ordered Hf0.25Zr0.75N (R-3m, #166), dilute solid solution of phosphorus by r²SCAN → enthalpy of solution of P -0.38 eV, enthalpy of solution of P at saturation 2.50 eV, P solute misfit volume ΔV 12.4 Å³
(221)-oriented ordered In0.75Ga0.25Bi surface (P-43m, #215) by r2SCAN+rVV10 → E_surf 0.5 J m-2
Sc2PdCu intermetallic (P4/mmm, #123), (110) face by r²SCAN → E_surf 1.3 J m-2
lanthanum zinc oxide (La2Zn2O5) (Pnma, #62) by DD-r2SCANH with spin-orbit coupling → computed electronic band gap 4.2 eV
Pb24CuSn7Te32 (R3m) by r2SCAN+rVV10 → mean atomic volume 34 Å³ per atom
PbCd7Zn8Se8S8 (P1, #1) by G0W0 with spin-orbit coupling → computed electronic band gap 1.7 eV
zirconium beryllium silicide (Zr2BeSi) (P21/m, #11) by r²SCAN → formation energy per atom -0.7 eV/atom
lanthanum lead antimonide (La4PbSb2) (I-42d, #122) by r2SCAN+rVV10 (remark: the magnetic order is undecided) → site magnetic moment (max.) 0.14 μ_B, magnetization 0.07 T, modulus of the electron spin polarization P(EF) 7 %, energy of the lowest non-ferromagnetic order relative to the ferromagnetic state 0.0 meV per magnetic atom
MnGe23O48 (C2) by r2SCANh → density 4.23 g/cc, energy above the convex hull of competing phases 80 meV/atom
Sr2ZrN2 (P-3m1) by vdW-DF-cx → density 5.10 g/cc, energy above the convex hull of competing phases 83 meV/atom, N(EF) 0.36 per eV per atom
ordered Cd0.25Zn0.75S (P-43m, #215) by HSE06+D3 → formation energy per atom -0.9 eV/atom
ScNbNi2Sn2 (R3m) by HSE → computed min. direct gap 1.36 eV, computed fundamental gap including spin–orbit effects 0.59 eV